compound, system, theory, remark, isotropic ¹³C hyperfine coupling a [MHz], axial ¹³C hyperfine coupling b (A∥ = a + 2b) [MHz]
beta-SiC, "Va_Si defect, 3C polytype, charge +1, spin 1/2, about C2v symmetry, nucleus: C with 4 Si at 1.89 to 1.90 Å, 2.94 Å from the atom with the most spin, mean of 4 alike", r2SCAN on HSE06 geometries, "a lower, rearranged state exists; the state is in doubt; may be spin-contaminated; in a test radical the isotropic part was over 25% off the all-electron value", 18.0, 4.14